Computed values

compound & space group & case & theory & remark & result \\
\hline
MoAl & P4/nmm & - & r²SCAN+SOC & - & E_f -0.25 eV atom⁻¹ \\
U2RhC2 (001) & I4/mmm & 18.5 Å thick & optB86b-vdW & - & density of states within about 0.2 eV of the Fermi energy 1.654 states/eV per atom; spin polarization near EF 58.12 %; highest spin moment of any atom 1.233 μ_B \\
SnSi4 & Imm2 & - & r2SCAN meta-GGA & - & E_f 0.09 eV atom⁻¹ \\
In8Te2Se3S3 & - & In_Se^0 (site 2 of 3) in a sheet, supercell of 32 atoms & DFT (PBEsol) & doubtful & cell spin magnetic moment 0.329 μ_B; highest spin moment of any atom 0.026 μ_B \\
Mg2SeI2 & P-3m1 & sheet, 1 layer & HISS+SOC & - & theoretical smallest direct gap 4.159 eV \\
Ru7Co (11-20) & P-6m2 & 4.0 Å thick & DFT (PBEsol) & - & surface energy γ 3.50 J/m² \\
MgSn2 & R32 & Mn substituting for Mg, 1 in 8 & r2SCAN meta-GGA & doubtful & density of states within about 0.4 eV of the Fermi energy 0.423 states/eV per atom \\
Li14Cu2O9 & P-3 & - & DFT (PBEsol) & - & volume 8.9 Å³/atom \\